Ti2NbBr6 (No. 2), no spin; r2SCAN+D4; ρ: 4.77 g/cm³
rorisite (CaClF) (P4/nmm); PBE; ρ: 2.95 g/cm³; decomposition energy (negative if stable): 9 meV per atom; crystal binding energy relative to isolated atoms: 4.67 eV/atom
Ba2CuPdO4 (No. 12); r2SCAN+rVV10; ρ: 6.41 g/cm³; decomposition energy (negative if stable): 11 meV per atom; crystal binding energy relative to isolated atoms: 4.93 eV/atom
Na4HgP2 (No. 166); PBE; ρ: 3.14 g/cm³; decomposition energy (negative if stable): -24 meV per atom; crystal binding energy relative to isolated atoms: 2.02 eV/atom
HgF2 (No. 189); r2SCAN+rVV10; ρ: 10.48 g/cm³; crystal binding energy relative to isolated atoms: 2.49 eV/atom; vs expt.: HgF2 (Fm-3m): cohesive energy 2.25 eV per atom (heats of formation)
Cs3LuCl6 (No. 225); r2SCAN; ρ: 3.32 g/cm³; decomposition energy (negative if stable): 61 meV per atom; crystal binding energy relative to isolated atoms: 3.83 eV/atom
Mn2Co5P (No. 123); r2SCAN; ρ: 8.04 g/cm³; crystal binding energy relative to isolated atoms: 4.38 eV/atom; total density of states (TDOS) at EF: 0.45 per eV per atom
Li2NbMoO4 (P-6m2); r2SCAN; ρ: 5.94 g/cm³; decomposition energy (negative if stable): 151 meV per atom; crystal binding energy relative to isolated atoms: 5.56 eV/atom; total density of states (TDOS) at EF: 0.18 per eV per atom
SrCdSn (P-62m); PBE; ρ: 5.91 g/cm³; decomposition energy (negative if stable): 23 meV per atom; crystal binding energy relative to isolated atoms: 2.36 eV/atom; total density of states (TDOS) at EF: 0.21 per eV per atom
CaZnSn (No. 186); r2SCAN; ρ: 5.26 g/cm³; decomposition energy (negative if stable): -56 meV per atom; crystal binding energy relative to isolated atoms: 2.86 eV/atom; total density of states (TDOS) at EF: 0.09 per eV per atom
Re2FeB2 (No. 71), no spin; r2SCAN; ρ: 15.21 g/cm³; crystal binding energy relative to isolated atoms: 6.60 eV/atom; total density of states (TDOS) at EF: 0.68 per eV per atom
CeCoCu (No. 62); r2SCAN; ρ: 8.50 g/cm³; crystal binding energy relative to isolated atoms: 4.33 eV/atom; total density of states (TDOS) at EF: 0.75 per eV per atom
Ba2AuBi (Fm-3m); r2SCAN+rVV10; ρ: 7.95 g/cm³; decomposition energy (negative if stable): 23 meV per atom; crystal binding energy relative to isolated atoms: 3.71 eV/atom
NaNiF3 (Pnma); r2SCAN+U; ρ: 4.08 g/cm³; decomposition energy (negative if stable): -20 meV per atom
Ti2Ta (No. 164); PBE; ρ: 8.74 g/cm³; crystal binding energy relative to isolated atoms: 6.15 eV/atom; total density of states (TDOS) at EF: 1.84 per eV per atom
PdCl2 (No. 84); r2SCAN+rVV10; ρ: 4.14 g/cm³; decomposition energy (negative if stable): 18 meV per atom; crystal binding energy relative to isolated atoms: 3.05 eV/atom; vs expt.: PdCl2 (phase not stated): cohesive energy 2.83 eV per atom (heats of formation); PdCl2 (rhombic, Pnnm): density 4 g/cm³